Computed values

Compound	System	Method	Remark	Isotropic part of the 73Ge hyperfine tensor at the atom with the largest spin, charge state 0 [MHz]
near-interface H interstitial in HfO2/Ge(001)	3.8 Å into the amorphous HfO2 from interface 1, the upper (001) face of Ge against HfO2, bonded to 1 O at charge +1, bonded to 3 Hf at charge -1	HSE	one site in one model; its rebonding leaves an atom further out short of a bond; this method missed its lab check	-138.3